Computed values

1. BiAsTe$_{3}$ (P2$_{1}$/m): DFT-HSE06 calculated band gap E$_{g}$ 0.87 eV